First-principles data

| crystal | symmetry | case | theory | remark | result |
|---|---|---|---|---|---|
| L12 TaRh$_3$ | - | Y-for-Ta substitution (YTa), site fraction 1/8 | BEEF-vdW | - | density of states within about 0.4 eV of the Fermi level 0.666 states/eV per atom |
| LiMgPdSn | F-43m | In-for-Mg substitution (InMg), 25% In doping | MS2 | - | density of states within about 0.4 eV of the Fermi level 0.239 states/eV per atom |
| Sr2P2O7 | C2/m | - | N12 | doubtful | hole mass (harmonic mean over directions) 3.002 m_e |
| Pt6Ni5P | Immm | Pd substituting for Ni (site 3 of 3), 20% Pd | TM | - | density of states within about 0.4 eV of the Fermi level 1.054 states/eV per atom; spin polarisation near the Fermi level -43.94 %; net spin moment of the cell 4.238 μB; largest spin moment on one atom 0.865 μB |
| PdAu$_7$ | Fm-3m | neutral Pd self-interstitial (Pd$_{\mathrm{i}}$), 32-site supercell | hybrid DFT (HSE06) | - | density of states within about 0.4 eV of the Fermi level 0.232 states/eV per atom |
| TaMoReSe$_6$ | - | 2D form | hybrid DFT (HSE06) | - | calculated widest gap near the Fermi level 1.495 eV; calculated gap between filled and empty levels 1.495 eV |
| NiCuAl$_2$ | Cm | neutral Al-site vacancy (VAl) (next to 9 Al and 3 Ni), 36-atom supercell, referenced to the pure elements | DFT-LDA | doubtful: it includes the strain energy of another functional's geometry | formation energy 1.7 eV |
| La$_3$GdCd$_{12}$ | P-6m2 | - | MACE-MPA-0 (machine-learned potential) | - | highest zone-centre vibration of the computed cell 125.9 cm⁻¹; energy of mixing from GdCd3 and LaCd3 in the P63/mmc structure 3.793 meV/atom |
| Zr$_4$AlC$_3$ | P6$_3$/mmc | neutral C self-interstitial (C$_{\mathrm{i}}$), 48-site supercell | hybrid DFT (HSE06) | - | density of states within about 0.4 eV of the Fermi level 0.188 states/eV per atom |
| MoCr$_4$Pt | F-43m | W-for-Cr substitution (WCr), site fraction 1/16 | BEEF-vdW | - | substitution energy 0.6 eV |
| Au3Sb2 | - | (0001) film, about 8 Å thick, with Cu for the outermost Au | v2-sregTM | doubtful | density of states within about 0.2 eV of the Fermi level 0.448 states/eV per atom |
| La$_8$GeTe$_4$S$_3$ | R-3m | - | r2SCAN+D3(BJ) | - | density of states within about 0.4 eV of the Fermi level 0.447 states/eV per atom |
| Ga$_2$Al$_5$P$_4$As$_3$ | P1 | neutral H interstitial defect (H$_{\mathrm{i}}$), 28-site supercell | hybrid DFT (HSE06) | - | calculated widest gap near the Fermi level 1.849 eV; calculated gap between filled and empty levels 0.000 eV |
| SrMnF$_6$ | R-3m | O-for-F substitution (OF), site fraction 1/24 | SOGGA | doubtful | calculated widest gap near the Fermi level 0.939 eV |
| GeSiC | P1 | Sb-for-Ge substitution (SbGe) (site 3 of 4), site fraction 1/8 | DFT (PBEsol) | doubtful | substitution energy 1.1 eV |
| stannite-type copper zinc germanium sulfide | - | Cd_{Zn} center, substituted fraction x = 1/5 | DFT-LDA | - | substitution energy 0.6 eV |
| Y$_6$UO$_{12}$ | R-3 | N-for-O substitution (NO) (4-fold site), site fraction 1/24 | OFR2 | - | net spin moment of the cell 1 μB; largest spin moment on one atom 0.561 μB |
| BaMg$_3$ | Fm-3m | (110)-oriented surface, slab thickness = 22.0 Å | vdW-DF-cx | - | density of states within about 0.2 eV of the Fermi level 0.694 states/eV per atom |
| Ag$_5$Sn | C2/m | (010)-oriented surface, slab thickness = 8.8 Å | hybrid DFT (HSE06) | doubtful | work function 3.8 eV |
| Zr2Co2Sn | - | (100) film, about 11 Å thick (on the ordered crystal's own axes) | hybrid DFT (HSE06) | - | work function 3.3 eV |
| beta-SeO$_2$ | - | Fe-for-Se substitution (FeSe) (site 1 of 2), 6.25% Fe doping | rVV10 | - | net spin moment of the cell 4 μB; largest spin moment on one atom 2.723 μB |
| HfTiVSe$_6$ | Cm | 2D form, 2-layer-thick film | DFT (r2SCAN) | - | calculated band gap 0.0 eV |
| Zr$_4$Zn$_3$Al | P4/mmm | neutral Zn-site vacancy (VZn) (site 1 of 2), 32-atom supercell, referenced to the pure elements | optB88-vdW | doubtful: it includes the strain energy of another functional's geometry | formation energy 1.8 eV |
| Rb2NaMnO4 | P21/m | (010) surface, 11.9 Å film | HSEsol | - | electron affinity 1.9 eV |